Calculated properties

According to DFT (r2SCAN), BaSF (P4/nmm) has a magnetic moment per atom of 0.00 Bohr magnetons per atom. At the r²SCAN+rVV10 level, Mg2Sn2As3P (C2, #5) shows a shear elastic modulus of 26 GPa and a Young's modulus (Y) of 67 GPa.